Computed values

Formula	Case	Method	Remark	O(film)–Si(electrode) contacts per unit interface area [per nm²]	d_min(O_film–Si_electrode) [angstrom]	Average O(film)–Si(electrode) contact distance [angstrom]	N(film)–Si(electrode) contacts per unit interface area [per nm²]	d_min(N_film–Si_electrode) [angstrom]	Average N(film)–Si(electrode) contact distance [angstrom]
polar orthorhombic Hf0.5Zr0.5O2(001) thin film (space group Pca2_1) with silicon-terminated CoSi2(001) top and bottom electrodes shorted together	8 cation planes thick, ordered alloy, fluorite-type CoSi2 strained to fit the film, abrupt single-domain model, polarization counted from cubic fluorite, with 1/2 O removed and 1/2 N added for each outermost cation at its top interface, polarized toward the top interface, at the interface that the polarization points toward	r²SCAN+rVV10	not checked against measurements; the electrode is strained by up to 5.1%	3.8	1.71	1.71	3.8	1.74	1.74